With PBEsol, we obtain for cubic AgCu2Bi (F-43m) (remark: doubtful: the cell is unstable against strain in DFT) a single-crystal elastic constant C11 of 81.92 GPa, a single-crystal elastic constant C12 of 105.4 GPa and a single-crystal elastic constant C44 of -61.20 GPa. With MACE-MPA-0+D3(BJ) (machine-learned potential), we obtain for Y2Te2S (R-3m) a single-crystal elastic constant C11 of 51.54 GPa, a single-crystal elastic constant C12 of 0.90 GPa, a single-crystal elastic constant C13 of 7.38 GPa, a single-crystal elastic constant C33 of 39.87 GPa and a single-crystal elastic constant C44 of 0.57 GPa. Calculations on WAsSe4 (I41/a) with PET-OMAD-S (machine-learned potential) yield a single-crystal elastic constant C11 of 106.0 GPa, a single-crystal elastic constant C12 of 54.43 GPa, a single-crystal elastic constant C13 of 70.76 GPa, a single-crystal elastic constant C33 of 139.7 GPa and a single-crystal elastic constant C44 of 7.36 GPa. Calculations on trigonal GaYSb2 (P3m1) with PBE yield a single-crystal elastic constant C11 of 46.84 GPa, a single-crystal elastic constant C12 of 22.02 GPa, a single-crystal elastic constant C13 of 28.15 GPa, a single-crystal elastic constant C33 of 76.29 GPa and a single-crystal elastic constant C44 of -3.75 GPa. Calculations on YAlP2 (P3m1) (on the lattice of InAlP2) with PET-OMat-S (machine-learned potential) yield a single-crystal elastic constant C11 of 93.21 GPa, a single-crystal elastic constant C12 of 80.80 GPa, a single-crystal elastic constant C13 of 80.58 GPa, a single-crystal elastic constant C33 of 112.6 GPa and a single-crystal elastic constant C44 of -25.44 GPa. With PBEsol, we obtain for trigonal CaZnSeTe (P3m1) a single-crystal elastic constant C11 of 51.05 GPa, a single-crystal elastic constant C12 of 30.82 GPa, a single-crystal elastic constant C13 of 33.56 GPa, a single-crystal elastic constant C33 of 53.70 GPa and a single-crystal elastic constant C44 of -1.31 GPa. With SevenNet-0 (machine-learned potential), we obtain for body-centered cubic Ni (remark: doubtful: the cell is unstable against strain in DFT) a single-crystal elastic constant C11 of 143.2 GPa, a single-crystal elastic constant C12 of 200.2 GPa and a single-crystal elastic constant C44 of 143.5 GPa. With MACE-MPA-0 (machine-learned potential), we obtain for rhombohedral ZnOsAs2 (R3m) a single-crystal elastic constant C11 of 64.39 GPa, a single-crystal elastic constant C12 of 49.99 GPa, a single-crystal elastic constant C13 of 13.57 GPa, a single-crystal elastic constant C33 of 67.26 GPa and a single-crystal elastic constant C44 of -0.68 GPa. Calculations on tetragonal Ti4IrNi3 (P4/mmm) with MACE-MPA-0 (machine-learned potential) yield a single-crystal elastic constant C11 of 147.7 GPa, a single-crystal elastic constant C12 of 151.3 GPa, a single-crystal elastic constant C13 of 153.8 GPa, a single-crystal elastic constant C33 of 165.2 GPa and a single-crystal elastic constant C44 of 56.57 GPa. Calculations on Sc2BN3 (P-3m1) with MACE-MPA-0 (machine-learned potential) (remark: doubtful: the cell is unstable against strain in DFT) yield a single-crystal elastic constant C11 of 256.1 GPa, a single-crystal elastic constant C12 of 288.4 GPa, a single-crystal elastic constant C13 of 109.5 GPa, a single-crystal elastic constant C33 of 483.9 GPa and a single-crystal elastic constant C44 of 85.29 GPa. Calculations on Na3As (P63/mmc) (on the lattice of Na3Sb) with CHGNet 0.3.0 (machine-learned potential) yield a single-crystal elastic constant C11 of 2.69 GPa, a single-crystal elastic constant C12 of 27.49 GPa, a single-crystal elastic constant C13 of 2.28 GPa, a single-crystal elastic constant C33 of 19.30 GPa and a single-crystal elastic constant C44 of 1.94 GPa. With SevenNet-l3i5 (machine-learned potential), we obtain for CdAg (Pm-3m) a single-crystal elastic constant C11 of 72.03 GPa, a single-crystal elastic constant C12 of 79.70 GPa and a single-crystal elastic constant C44 of 22.47 GPa. With PET-OMat-S (machine-learned potential), we obtain for trigonal VMn2 (P-3m1) a single-crystal elastic constant C11 of 276.4 GPa, a single-crystal elastic constant C12 of 169.1 GPa, a single-crystal elastic constant C13 of 182.8 GPa, a single-crystal elastic constant C33 of 368.1 GPa and a single-crystal elastic constant C44 of -44.18 GPa. Calculations on hexagonal ordered Pd2Ge0.5Sn0.5 (P-6m2) with MACE-MPA-0 (machine-learned potential) yield a single-crystal elastic constant C11 of 166.4 GPa, a single-crystal elastic constant C12 of 175.3 GPa, a single-crystal elastic constant C13 of 87.56 GPa, a single-crystal elastic constant C33 of 174.6 GPa and a single-crystal elastic constant C44 of 14.69 GPa. With MACE-MPA-0 (machine-learned potential), we obtain for cubic Mo2Ni (Fm-3m) (remark: doubtful: the cell is unstable against strain in DFT) a single-crystal elastic constant C11 of 212.8 GPa, a single-crystal elastic constant C12 of 206.2 GPa and a single-crystal elastic constant C44 of -32.11 GPa. With SevenNet-0 (machine-learned potential), we obtain for trigonal Co3NiSiSn (P3m1) a single-crystal elastic constant C11 of 254.2 GPa, a single-crystal elastic constant C12 of 217.8 GPa, a single-crystal elastic constant C13 of 132.0 GPa, a single-crystal elastic constant C33 of 235.3 GPa and a single-crystal elastic constant C44 of 35.60 GPa. With PBE, we obtain for tetragonal Cd2PbSSe2 (I-4m2) (remark: doubtful: the cell is unstable against strain in DFT) a single-crystal elastic constant C11 of 57.06 GPa, a single-crystal elastic constant C12 of 26.66 GPa, a single-crystal elastic constant C13 of 37.85 GPa, a single-crystal elastic constant C33 of 53.82 GPa and a single-crystal elastic constant C44 of -31.35 GPa. Calculations on TiTaRuCu (F-43m) with PET-OMAD-S (machine-learned potential) yield a single-crystal elastic constant C11 of 177.7 GPa, a single-crystal elastic constant C12 of 190.4 GPa and a single-crystal elastic constant C44 of 45.66 GPa. With MACE-MPA-0 (machine-learned potential), we obtain for Na2O (Pn-3m) a single-crystal elastic constant C11 of 21.04 GPa, a single-crystal elastic constant C12 of 34.04 GPa and a single-crystal elastic constant C44 of 8.45 GPa. Calculations on MgRhP2 (R3m) with SevenNet-l3i5 (machine-learned potential) yield a single-crystal elastic constant C11 of 94.45 GPa, a single-crystal elastic constant C12 of 102.1 GPa, a single-crystal elastic constant C13 of 90.89 GPa, a single-crystal elastic constant C33 of 98.21 GPa and a single-crystal elastic constant C44 of -16.97 GPa. Calculations on rhombohedral PbZnSSe (R3m) with PET-MAD-S 1.6 (machine-learned potential) (remark: doubtful: the cell is unstable against strain in DFT) yield a single-crystal elastic constant C11 of 64.12 GPa, a single-crystal elastic constant C12 of 31.21 GPa, a single-crystal elastic constant C13 of 25.54 GPa, a single-crystal elastic constant C33 of 66.74 GPa and a single-crystal elastic constant C44 of -11.49 GPa. Calculations on tetragonal KTi2CP (P4mm) with PET-OMAD-S (machine-learned potential) yield a single-crystal elastic constant C11 of 108.9 GPa, a single-crystal elastic constant C12 of 68.91 GPa, a single-crystal elastic constant C13 of 18.54 GPa, a single-crystal elastic constant C33 of 58.73 GPa and a single-crystal elastic constant C44 of -0.26 GPa. With PBEsol, we obtain for Co (Im-3m) (remark: doubtful: the cell is unstable against strain in DFT) a single-crystal elastic constant C11 of 207.8 GPa, a single-crystal elastic constant C12 of 257.1 GPa and a single-crystal elastic constant C44 of 159.0 GPa. With PET-OMat-S (machine-learned potential), we obtain for rhombohedral ordered HfGe0.5Sn0.5 (R3m) a single-crystal elastic constant C11 of 85.89 GPa, a single-crystal elastic constant C12 of 80.11 GPa, a single-crystal elastic constant C13 of 89.31 GPa, a single-crystal elastic constant C33 of 158.9 GPa and a single-crystal elastic constant C44 of 28.98 GPa.